## electron-induced cleavage of a free Pt(CO)2(PF3) molecule into neutral Pt(CO)2, the PF3⁺ fragment ion and 2 outgoing electrons
r²SCAN-D4//ωB97X-D3(BJ) results
remark: not checked against measurements
thermochemical onset at 0 K: 12.23 eV

## gas-phase dissociative ionization e⁻ + NMe2Pr → CH2NMe2 + C2H5⁺ + 2 e⁻, parent molecule: N,N-dimethylpropylamine
B2GP-PLYP-D3(BJ)//ωB97X-D3(BJ) results
remark: this method's mean absolute error is over its lab check's limit
thermochemical onset at 0 K: 11.33 eV

## gas-phase dissociative electron attachment e⁻ + MoCl(NCMe)2 → Mo(NCMe)2 + Cl⁻, NCMe: acetonitrile
PBE0-D3(BJ)//ωB97X-D3(BJ) results
remark: not checked against measurements
thermochemical onset at 0 K: 1.08 eV

## gas-phase dissociative ionization e⁻ + AlH2(nBu) → AlH(nBu)⁺ + H + 2 e⁻
CCSD(T)//ωB97X-D3(BJ) results
remark: not checked against measurements
thermochemical onset at 0 K: 9.58 eV

## gas-phase dissociative electron attachment e⁻ + Hdmamp → CH3C(CH2)(CH3)OH⁻ + NMe2, parent molecule: 1-dimethylamino-2-methyl-2-propanol
PBE0-D3(BJ)//ωB97X-D3(BJ) results
remark: not checked against measurements
thermochemical onset at 0 K: 2.71 eV

## reaction NiCl2(NH3)(g) + e⁻ → NiCl(NH3)⁺(g) + Cl(g) + 2e⁻
CCSD(T)//ωB97X-D3(BJ) results
remark: not checked against measurements
thermochemical onset at 0 K: 11.19 eV

## gas-phase dissociative ionization e⁻ + TaCl4(acac) → TaCl3(acac) + Cl⁺ + 2 e⁻, acac: acetylacetonato
ωB97M-V//ωB97X-D3(BJ) results
remark: not checked against measurements
thermochemical onset at 0 K: 16.85 eV

## gas-phase ion-pair formation e⁻ + AlMe3(C2H4) → AlMe2(C2H4)⁺ + CH3⁻ + e⁻
PBE0-D3(BJ)//ωB97X-D3(BJ) results
remark: not checked against measurements
thermochemical onset at 0 K: 8.92 eV

## the gas-phase dissociative electron attachment e⁻ + MnBr3 → MnBr2 + Br⁻
B2GP-PLYP-D3(BJ)//ωB97X-D3(BJ) results
remark: not checked against measurements
thermochemical onset at 0 K: -2.28 eV

## the gas-phase dissociative ionization e⁻ + i-C4H10 → iBu⁺ (rearranged) + H + 2 e⁻, parent molecule: isobutane
PBE0-D3(BJ)//ωB97X-D3(BJ) results
thermochemical onset at 0 K: 10.59 eV

## TaO + Cl⁺ + 2e⁻ channel in the electron ionization of gas-phase TaOCl
CCSD(T)//ωB97X-D3(BJ) results
remark: not checked against measurements; a ground state's spin is unsure; lacks the spin-orbit correction
thermochemical onset at 0 K: 17.26 eV

## gas-phase dissociative electron attachment e⁻ + InMe(O2CH) → InMe⁻ + O2CH
CCSD(T)//ωB97X-D3(BJ) results
remark: not checked against measurements
thermochemical onset at 0 K: 2.93 eV

## gas-phase ion-pair formation e⁻ + AlMe(NMe2) → Al(NMe2)⁺ + CH3⁻ + e⁻
ωB97M-V//ωB97X-D3(BJ) results
remark: not checked against measurements
thermochemical onset at 0 K: 9.19 eV

## the gas-phase ion-pair formation e⁻ + Pt(PF3)2 → Pt(PF3)⁺ + PF3⁻ + e⁻
PBE0-D3(BJ)//ωB97X-D3(BJ) results
remark: not checked against measurements
thermochemical onset at 0 K: 10.82 eV

## gas-phase dissociative ionization e⁻ + MgCp(SH) → Mg(SH)⁺ + Cp + 2 e⁻
ωB97M-V//ωB97X-D3(BJ) results
remark: not checked against measurements
thermochemical onset at 0 K: 10.80 eV

## Si(NH3) + Cl⁺ + 2e⁻ channel in the electron ionization of gas-phase SiCl(NH3)
r²SCAN-D4//ωB97X-D3(BJ) results
remark: not checked against measurements
thermochemical onset at 0 K: 17.34 eV

## gas-phase ion-pair formation e⁻ + SiPh → Si⁺ + Ph⁻ + e⁻
ωB97M-V//ωB97X-D3(BJ) results
remark: not checked against measurements
thermochemical onset at 0 K: 10.36 eV

## gas-phase dissociative ionization e⁻ + AlMe2(iBu) → AlMe(iBu)⁺ + CH3 + 2 e⁻
B2GP-PLYP-D3(BJ)//ωB97X-D3(BJ) results
remark: not checked against measurements
thermochemical onset at 0 K: 9.24 eV

## SH⁺ + Ga + 2e⁻ fragmentation channel of gas-phase Ga(SH) under electron ionization
B2GP-PLYP-D3(BJ)//ωB97X-D3(BJ) results
remark: not checked against measurements
thermochemical onset at 0 K: 13.85 eV

## gas-phase dissociative electron attachment e⁻ + MgCl(NEt2) → MgCl + NEt2⁻
ωB97M-V//ωB97X-D3(BJ) results
remark: not checked against measurements
thermochemical onset at 0 K: 2.39 eV

## the gas-phase ion-pair formation e⁻ + FeCpCl(CO)2 → FeCpCl(CO)⁻ + CO⁺ + e⁻
r²SCAN-D4//ωB97X-D3(BJ) results
remark: not checked against measurements; the double hybrid and the other functionals disagree; a ground state's spin is unsure
thermochemical onset at 0 K: 13.61 eV

## gas-phase dissociative ionization e⁻ + Hf(iPr)(OMe)3 → Hf(iPr)(OMe)2⁺ (rearranged) + OCH3 + 2 e⁻
PBE0-D3(BJ)//ωB97X-D3(BJ) results
remark: not checked against measurements
thermochemical onset at 0 K: 10.66 eV

## the gas-phase dissociative ionization e⁻ + InMe(PH3) → In(PH3) + CH3⁺ + 2 e⁻
PBE0-D3(BJ)//ωB97X-D3(BJ) results
remark: not checked against measurements
thermochemical onset at 0 K: 12.14 eV

## electron-induced cleavage of a free SiCl(SH) molecule into neutral SiCl, the SH⁺ fragment ion and 2 outgoing electrons
r²SCAN-D4//ωB97X-D3(BJ) results
remark: not checked against measurements
thermochemical onset at 0 K: 13.98 eV

## dissociative electron attachment to gas-phase LuOCl yielding O⁻ and LuCl
B2GP-PLYP-D3(BJ)//ωB97X-D3(BJ) results
remark: not checked against measurements
thermochemical onset at 0 K: 4.12 eV

## electron-induced cleavage of a free Si(SiH3)F molecule into neutral SiF, the SiH3⁺ fragment ion and 2 outgoing electrons
ωB97M-V//ωB97X-D3(BJ) results
remark: not checked against measurements
thermochemical onset at 0 K: 10.42 eV

## gas-phase DI process e⁻ + Fe(C2H4)(CO)4 → 2e⁻ + Fe(C2H4)(CO)3⁺ + CO
PBE0-D3(BJ)//ωB97X-D3(BJ) results
remark: not checked against measurements; the double hybrid and the other functionals disagree; a ground state's spin is unsure
thermochemical onset at 0 K: 8.33 eV

## dissociative electron attachment to gas-phase SiHBr yielding H⁻ and SiBr
ωB97M-V//ωB97X-D3(BJ) results
remark: not checked against measurements
thermochemical onset at 0 K: 2.35 eV

## gas-phase dissociative ionization e⁻ + HfCp2H2 → HfCp2H + H⁺ + 2 e⁻
B2GP-PLYP-D3(BJ)//ωB97X-D3(BJ) results
remark: not checked against measurements
thermochemical onset at 0 K: 16.68 eV

## gas-phase dissociative ionization e⁻ + TaCl5(NMe3) → TaCl4(NMe3)⁺ + Cl + 2 e⁻
PBE0-D3(BJ)//ωB97X-D3(BJ) results
remark: not checked against measurements
thermochemical onset at 0 K: 9.98 eV

## the gas-phase dissociative electron attachment e⁻ + LuCl3 → LuCl2⁻ + Cl
PBE0-D3(BJ)//ωB97X-D3(BJ) results
remark: not checked against measurements
thermochemical onset at 0 K: 3.48 eV

## gas-phase dissociative ionization e⁻ + MoCp(CO)(NO) → MoCp(NO)⁺ + CO + 2 e⁻
B2GP-PLYP-D3(BJ)//ωB97X-D3(BJ) results
remark: not checked against measurements; the double hybrid and the other functionals disagree
thermochemical onset at 0 K: 9.55 eV